Calculated properties

Q: What does PET-OMat-S (machine-learned potential) give for InGa2Sb2As (space group P3m1)?
A: The enthalpy of formation is -0.1 eV/atom.